{"formula": "AlGa3Ge2O10", "sg": "Cm", "xc": "LDA", "remark": "doubtful: it includes the strain energy of another functional's geometry", "ΔE_mix vs. Cmcm Ga2GeO5 and Cmcm Al2GeO5 [meV atom⁻¹]": 4.36}